DFT results

Crystal	Symmetry	Method	Result
La-Au-Al compound LaAu3Al2	Cmcm	r²SCAN	interband ε2 (3 eV) 14; interband ε2 (5 eV) 6.2
Ni2CrTe3 (nickel chromium telluride)	P2_1/m	r²SCAN+rVV10	nearest neighbours (Ni–Te) 2.48 Å; nearest neighbours (Cr–Te) 2.65 Å
Ba2PtSe (barium platinum selenide)	R-3m	HSE	calculated least direct gap 2.12 eV; calculated band gap with spin-orbit coupling 1.90 eV; calculated least direct gap with spin-orbit coupling 1.97 eV
C10H8I3InO2	P-1	r²SCAN+rVV10	electrons per atom (filled shells, C 2p) 2.7; band centre from the valence band top (filled shells, C 2p) -5.20 eV; electrons per atom (filled shells, O 2p) 3.8; band centre from the valence band top (filled shells, O 2p) -5.91 eV; electrons per atom (filled shells, I 5p) 5.4; band centre from the valence band top (filled shells, I 5p) -0.82 eV
Co3Pt	C2/m	r²SCAN	unscreened plasma energy of free electrons 6.47 eV; least unscreened plasma energy over polarisations 6.08 eV; plasmonic quality −ε1/ε2 at 633 nm 0.50; sunlight absorbed by an opaque piece 29 %; daylight through a 10 nm film 19 %; width of hyperbolic range 0.00 eV
Pu2HCl8	P-1	HSE	calculated band gap 0.34 eV
ZrNi2Ge2	P4/nmm	r²SCAN	colour CIELAB (L*) 76; colour CIELAB (a*) 4; colour CIELAB (b*) -1; colour CIELAB (C*) 4
Tl2CaPbO6 (thallium calcium lead oxide)	R3	r²SCAN	energy above hull 18 meV/atom; cohesive energy 3.97 eV/atom; density 8.66 g/cm³; formation energy with spin-orbit coupling -1.312 eV/atom